DFT results

At the DFT-PBEsol level, Sr2Ge (Fm-3m) (-0.5% uniaxial strain along [111]) shows a ΔE vs. the undeformed cell of 0.098 meV per atom and a uniaxial stress σ (positive in tension) of -0.173 GPa. At the MS-B86bl level, RhPb2 (I4/mcm) (on the lattice of RhSn2) shows a near-Fermi-level density of states (DOS, window half-width ≈ 0.2 eV) of 0.430 states/eV per atom. According to PET-MAD-S 1.6+D3(BJ) (machine-learned potential), ordered Cd0.8Mg0.2Te (R3m) has an isotropic shear modulus μ (Hill approximation) of 11.12 GPa, a VRH-averaged elastic modulus E of 30.49 GPa, an elastic stiffness c11 of 58.23 GPa, an elastic stiffness c12 of 31.24 GPa, an elastic stiffness c13 of 28.44 GPa and an elastic stiffness c33 of 60.32 GPa. According to PBEsol+DMFT, Ta2Ti (I4/mmm) has a computed E_gap of 0.0 eV. According to DFT-PBEsol, Ge3SnO6 (R-3) has a density of 5.920 g cm⁻³, a mean NN distance of 1.977 Å, a unit-cell parameter a of 5.425 Å, a lattice constant c of 14.28 Å and an average of the 6 shortest interatomic distances from the Ge site of 2.189 Å. According to DFT-PBEsol, CuCNTe (P63mc) has a Debye temperature (elastic) of 224.0 K. According to DFT (r2SCAN), SnHfO3 (R-3c) has a ΔH_f of -2.6 eV atom⁻¹. At the rVV10 level, ordered Hf3Te0.5Se1.5 (Amm2) shows a near-Fermi-level density of states (DOS, window half-width ≈ 0.4 eV) of 0.462 states/eV per atom, an isotropic shear modulus μ (Hill approximation) of 37.36 GPa, a VRH-averaged elastic modulus E of 91.59 GPa, a highest Gamma-point phonon wavenumber of the calculated cell of 196.1 1/cm, an enthalpy of mixing ΔH_mix from the I4/mmm end members Hf3Te2 and Hf3Se2 of 6.014 meV per atom and a ν_VRH of 0.226.